First-principles data

Compound	Space group	Method	Result
Pb2LaTaO6	C2/m	GW (G0W0 from PBE)	calculated E_g 2.45 eV
AuSbTe2	R3m	PBEsol	volume 26.4 Å3/atom